Simulation summary

MoCl₄/Si-terminated Mo₃Si(110) with an I precoverage of 5.9 nm⁻², supercell area of 1.35 nm² by r2SCAN+rVV10//rev-vdW-DF2 (remark: the same calculation in rev-vdW-DF2 missed its lab check on clean surfaces; it may split as it lands; it binds differently on the clean surface) -> change in E_ads with respect to the pristine surface (positive = less strongly bound) 2.54 eV
SiH₂I₂ adsorbed on the I-precovered Si-terminated C54-TiSi₂(111) surface (5.9 I/nm²), supercell area of 1.36 nm² by rev-vdW-DF2 (remark: this method missed its lab check on clean surfaces; a pose with a barely broken bond is lower; an adsorbed state may be short-lived; it may split as it lands; the layer has a lower arrangement that the search missed; it binds differently on the clean surface) -> change in E_ads with respect to the pristine surface (positive = less strongly bound) 0.01 eV